Compound & Space group & System & measured & Theory & Remark & Work function φ [eV] \\
\hline
W3Nb2Ta & P4/mmm, #123 & (101) slab, film thickness 12.2 Å & - & HSE03 & - & 3.8 \\
Mg4AgIn5 & - & (110) film, about 9 Å thick, with Ga for the outermost In & - & PBEsol & - & 3.9 \\
Pd2Sc3 & P4/mmm, #123 & (110) slab, film thickness 9.2 Å & - & LDA & - & 3.1 \\
hcp Al & P63/mmc & (10-11) surface, 10.9 Å film & Al (Fm-3m): work function = 4.3 eV (approximate) & PBEsol & - & 4.2 \\
Cu8Se & I4/mmm & (100) surface, 15.6 Å film & - & HSE06 & doubtful: the cells may differ in a second way, such as a distortion that only some of them made, so their differences needn't come from the stated change & 5.0 \\
michenerite (BiPdTe) & - & (001) slab, film thickness 10.0 Å & - & vdW-DF3-opt1 & - & 4.6 \\
Y2La2Ge2O & I4/mmm, #139 & (100) slab, film thickness 4.5 Å & - & HSE06 & - & 2.9 \\
PdFeP & P4/nmm, #129 & (100) slab, film thickness 5.4 Å & - & r2SCAN & - & 4.8 \\